Within rVV10, ScFeBC (No. 99) is found to have a theoretical band gap of 0.00 eV.
Within rSCAN, IrNiSi$_{2}$ (No. 31) (+3% biaxial strain in the (001) plane, other dimensions held) is found to have a theoretical band gap of 0.00 eV.